Simulation summary

r2SCAN+D3(BJ) gives Bi₂Si₃Se₉ [P6₃/m, no. 176] an E_form of -0.32 eV atom⁻¹.
DFT (r2SCAN) predicts that VW₃NiSi₇ [Pmm2, no. 25] (remark: doubtful: it includes the strain energy of another functional's geometry) has an E_form of 0.09 eV atom⁻¹.
rev-vdW-DF2 gives V2TiSe4Te2 [P-6m2] an E_form of -0.62 eV atom⁻¹.
r2SCAN+rVV10 gives YAlCl₆ [C2, no. 5] (remark: doubtful: it includes the strain energy of another functional's geometry) an E_form of -2.23 eV atom⁻¹.
MACE-MPA-0 (machine-learned potential) gives CoNi2Sn4 [R-3m] an E_form of -0.12 eV atom⁻¹.
DFT (LDA) gives Cr₂CoB₂ [Immm, no. 71] (remark: doubtful: it includes the strain energy of another functional's geometry) an E_form of -0.44 eV atom⁻¹.
SevenNet-0 (machine-learned potential) gives V₂Fe₃Sn₃ [Pmmm, no. 47] an E_form of 0.07 eV atom⁻¹.
DFT (PBEsol) gives CrCo₄Al₃ [P4/mmm, no. 123] an E_form of -0.42 eV atom⁻¹.
RPA@r2SCAN predicts that HfNb2N [P4/nmm] (remark: doubtful: it includes the strain energy of another functional's geometry) has an E_form of -0.83 eV atom⁻¹.
MACE-MPA-0 (machine-learned potential) gives alpha-B2O3 [P3121] (started as P3121) an E_form of -2.54 eV atom⁻¹. Measurements on B2O3 (P3121) find a formation enthalpy of -1273.5 kJ/mol (hexagonal, 298 K).
r2SCAN+rVV10 gives ordered HfS₀.₂Se₀.₈Te [P3m1, no. 156] an E_form of -1.28 eV atom⁻¹.
WC predicts that RuWO₅ [Amm2, no. 38] (remark: doubtful: it includes the strain energy of another functional's geometry) has an E_form of -1.62 eV atom⁻¹.
r2SCAN+rVV10 gives CuGe₄ [P3₁21, no. 152] an E_form of 0.30 eV atom⁻¹.
hybrid DFT (HSE06) gives LuCo₂Ga₂ [I4/mmm, no. 139] (remark: doubtful: it includes the strain energy of another functional's geometry) an E_form of -0.20 eV atom⁻¹.
optPBE-vdW predicts that Hf₃Pt [Pm3̄n, no. 223] has an E_form of -0.54 eV atom⁻¹.
PET-OMat-S (machine-learned potential) predicts that Mn₂HfZr₂S₈ [C2/m, no. 12] has an E_form of -1.23 eV atom⁻¹.
LAK gives TlGaSeTe [P6̄m2, no. 187] (remark: doubtful: it includes the strain energy of another functional's geometry) an E_form of -0.25 eV atom⁻¹.
DFT (LDA) gives Co₂WGe₂ [I4/mmm, no. 139] an E_form of 0.16 eV atom⁻¹.
DFT (PBEsol) predicts that SrRh2S6 [P-31m] has an E_form of -0.61 eV atom⁻¹.
PET-OMat-S (machine-learned potential) predicts that TaSn₂S₂Se₄ [Cm, no. 8] (remark: doubtful: it includes the strain energy of another functional's geometry) has an E_form of -0.50 eV atom⁻¹.
DFT (r2SCAN) gives K₂PdF₃Br [Amm2, no. 38] an E_form of -2.13 eV atom⁻¹.
DFT (r2SCAN) gives Hf₂VTiO₈ [C222, no. 21] an E_form of -3.39 eV atom⁻¹.
PET-MAD-S 1.6 (machine-learned potential) gives CuIn₃As₂S₂ [P4̄m2, no. 115] an E_form of -0.50 eV atom⁻¹.
DFT (r2SCAN) gives TiLiAu [I4mm, no. 107] (remark: not the ground state) an E_form of -0.25 eV atom⁻¹.
DFT (PBEsol) predicts that HfW₃C₂N₂ [R3̄m, no. 166] has an E_form of -0.22 eV atom⁻¹.
PET-OMat-S (machine-learned potential) predicts that Nb₂MnAu₉ [P4/mmm, no. 123] has an E_form of 0.09 eV atom⁻¹.
DFT (PBEsol) predicts that Cd₆SnSSe₆ [R3m, no. 160] has an E_form of -0.49 eV atom⁻¹.
MACE-MPA-0 (machine-learned potential) predicts that Sr₂NiAuAl₄ [Amm2, no. 38] has an E_form of -0.45 eV atom⁻¹.
AM05 predicts that Co₃GaC [Pm3̄m, no. 221] has an E_form of -0.19 eV atom⁻¹.
MS-PBEl gives Ta₅Ga₂C₃ [R3̄m, no. 166] (remark: doubtful: it includes the strain energy of another functional's geometry) an E_form of -0.55 eV atom⁻¹.
BEEF-vdW gives ordered In₀.₅Ga₀.₅Se₀.₅Te₀.₅ [P6̄m2, no. 187] an E_form of -0.40 eV atom⁻¹.
DFT (r2SCAN) predicts that Hf6SnBi2 [P-62m] (P-62m order with 42% unlike pairs) has an E_form of -0.17 eV atom⁻¹.